When ordered In0.5Ga0.5Se0.5Te0.5 (No. 156) (-0.5% (0001) biaxial strain) is calculated with HSE06+D3, the cell volume per atom is 30 Å3/atom.
When ordered BiTeSe0.5S0.5 (No. 2) is calculated with DFT-PBEsol, the cell volume per atom is 30 Å3/atom.
We ran DFT-r2SCAN on WRu2Cu (No. 47) and found that its ρ is 13.60 g/cm^3, its mean NN distance is 2.603 angstrom, its lattice parameter a is 3.109 angstrom, its lattice parameter b is 3.111 angstrom, its length of lattice vector c is 5.674 angstrom and its ⟨d⟩ from the Ru site to its 12 NNs is 2.736 angstrom.
We ran DFT-PBEsol on CdZn3Se2Te2 (P3m1) and found that its formation energy from the elements is -0.5 eV atom⁻¹.